Simulation summary

Calculations on PdGe on an InAlP$_2$(001) substrate with r2SCAN with HSE06 band edges (remark: this method failed a lab check: a barrier's change between two contacts on one III–V crystal; this method failed a lab check: a barrier's change between two nitrides or other such compounds on Si or Ge) yield an n-type Schottky barrier of 1.39 eV and a p-type Schottky barrier of 0.839 eV. With r2SCAN+rVV10 with HSE06 band edges, we obtain for P-3m1 PtSe2(0001) on P-3m1 BaMg2P2(0001) (remark: this method failed a lab check: a barrier's change between two metals on one substrate) an n-type Schottky barrier of 1.43 eV and a p-type Schottky barrier of 0.323 eV. With r2SCAN+rVV10, we obtain for CoAl(110) on TiO2-ended SrTiO3(001) (cubic perovskite structure) (remark: this method failed a lab check: a work of adhesion's change between two substrates) an ideal work of separation of 1.50 J/m², a W$_{adh}$ (upper limit 2 × metal surface energy) of 1.50 J/m² and an equilibrium wetting angle θ$_{eq}$ of 116 deg. Calculations on monoclinic Ti$_8$Se$_3$(001) with a hexagonal Mg(10$\bar{1}$0) overlayer with r2SCAN+rVV10 yield an ideal work of separation of 1.71 J/m², a smallest cross-interface atomic separation of 2.68 angstrom and a Φ(film) − Φ(substrate) of -0.0994 eV. With r²SCAN, we obtain for LiNb2O5 in Cmcm a bulk modulus of 133 GPa. Calculations on cubic CdTe(110) with a rock-salt MgO(100) overlayer, lattice match 2 with r2SCAN+rVV10 yield an ideal work of separation of 0.232 J/m², a smallest cross-interface atomic separation of 3.18 angstrom and a dipole potential step across the interface of -0.219 eV. Calculations on cubic AlAs(111)A with a trigonal CaZn$_2$P$_2$(0001) overlayer with r2SCAN+rVV10 yield an ideal work of separation of 1.30 J/m², a smallest cross-interface atomic separation of 2.41 angstrom and a dipole potential step across the interface of -0.392 eV. Calculations on rhombohedral NaInS$_2$(10$\bar{1}$1) with a rhombohedral Bi$_2$Se$_3$(0001) overlayer with r2SCAN+rVV10 yield an ideal work of separation of 0.269 J/m², a smallest cross-interface atomic separation of 2.81 angstrom and a dipole potential step across the interface of 0.357 eV. With r2SCAN+rVV10, we obtain for tetragonal MgH$_2$(100) with a β-WP$_2$(010) overlayer, lattice match 2 (remark: this method failed a lab check: work of separation) an ideal work of separation of 1.46 J/m². With r2SCAN+rVV10 with HSE06 band edges, we obtain for a tetragonal SrWO$_4$(001)/orthorhombic Sb$_2$Se$_3$(100) junction a valence band offset ΔE$_v$ (positive if lower in the substrate) of -2.66 eV and a conduction band offset ΔE$_c$ (positive if lower in the substrate) of 1.95 eV. Calculations on rhombohedral PtTe(0001) with a fcc Al(100) overlayer with r2SCAN+rVV10 yield an ideal work of separation of 0.811 J/m², a smallest cross-interface atomic separation of 2.76 angstrom and a Φ(film) − Φ(substrate) of -0.361 eV. With r2SCAN+rVV10, we obtain for BaAu$_2$GeSe$_4$ in I222, No. 23 a magnetization M of 0.00 μ_B/atom. Calculations on the interface of In$_{0.375}$Ga$_{0.625}$As with In$_{0.8125}$Ga$_{0.1875}$P (substrate: In$_{0.375}$Ga$_{0.625}$As(001)) with HSE06 + spin-orbit coupling yield a conduction band offset ΔE$_c$ (positive if lower in the first layer) of 0.321 eV, a valence band offset ΔE$_v$ (positive if lower in the second layer) of 0.441 eV, a calculated E$_g$(first layer) of 0.743 eV and a calculated E$_g$(second layer) of 1.51 eV. With r2SCAN with HSE06 band edges, we obtain for Zr on an AlAs(001) substrate (remark: this method failed a lab check: a barrier's change between two contacts on one III–V crystal; this method failed a lab check: a barrier's change between two nitrides or other such compounds on Si or Ge) an n-type Schottky barrier of 0.373 eV and a p-type Schottky barrier of 1.62 eV. Calculations on rhombohedral NaYS$_2$(0001) with a tetragonal TaAs(103) overlayer with r2SCAN+rVV10 (remark: this method failed a lab check: work of separation) yield an ideal work of separation of 0.339 J/m². Calculations on Fm-3m Al(110) on P6/mmm La10Si8O3(10-10) with r2SCAN+rVV10 yield an ideal work of separation of 1.64 J/m², a smallest cross-interface atomic separation of 1.81 angstrom and a Φ(film) − Φ(substrate) of 1.83 eV. With r2SCAN+rVV10 with HSE06 band edges, we obtain for P3m1 CuScS2(11-20) on Pm-3m SrTiO3(100) a valence band offset ΔE$_v$ (positive if lower in the substrate) of 2.62 eV and a conduction band offset ΔE$_c$ (positive if lower in the substrate) of 1.14 eV. With r2SCAN+rVV10, we obtain for orthorhombic LiC(011) with a tetragonal BiOF(001) overlayer an ideal work of separation of 0.701 J/m², a smallest cross-interface atomic separation of 1.93 angstrom and a dipole potential step across the interface of 0.0483 eV. Calculations on an orthorhombic Sr$_3$GeO(010)/trigonal SiO$_2$(01$\bar{1}$1) junction with r2SCAN+rVV10 with HSE06 band edges yield a valence band offset ΔE$_v$ (positive if lower in the substrate) of 6.32 eV and a conduction band offset ΔE$_c$ (positive if lower in the substrate) of -0.891 eV. Calculations on η′-Cu$_6$Sn$_5$(001) with a rhombohedral Zr$_3$O(10$\bar{1}$1) overlayer with r2SCAN+rVV10 yield an ideal work of separation of 3.07 J/m², a smallest cross-interface atomic separation of 2.47 angstrom and a Φ(film) − Φ(substrate) of -1.30 eV. Calculations on Cr(110) bonded to baddeleyite-structured HfO$_2$(111) with r2SCAN+rVV10 with HSE06 band edges yield an n-type Schottky barrier of 1.38 eV. Calculations on a vertical GaSe/HgI$_2$ heterostructure of monolayers with HSE06 with r2SCAN's spin-orbit shift yield a calculated E$_g$(bottom layer) of 2.56 eV and a calculated E$_g$(top layer) of 2.98 eV. With r2SCAN+rVV10, we obtain for P42/nmc ZrO2(101) on R-3m Sb2Te3(0001) an ideal work of separation of 0.381 J/m², a smallest cross-interface atomic separation of 2.97 angstrom and a dipole potential step across the interface of 0.250 eV. Calculations on Cu alloyed with F (T = 600 K) with r²SCAN yield a ΔE$_{seg}$ (deepest site) of -1.23 eV and a ΔV per solute atom of 0.606 Å^3.